Calculated properties

At the r²SCAN level, Ta at the Σ17 (530)[001] symmetric tilt grain boundary in bcc Mo (substituting on the most open Mo site, one solute atom per 0.87 nm²) (remark: this method missed its lab check) shows an E_seg relative to a substitutional site in bulk Mo (negative if bound) of -0.10 eV.
At the r²SCAN level, P at the Mo(001)/TiN(001) coincidence interface (interfacial solute density of one atom per 0.79 nm², 8:9 surface cells in coincidence at 45°, TiN side strained by -0.7% and -0.7%) (remark: not checked against measurements; an idealized interface, with no sites tried inside the TiN) shows an impurity segregation energy from substitutional solution in bulk molybdenum, energetically most favourable site (negative if bound) of -2.61 eV.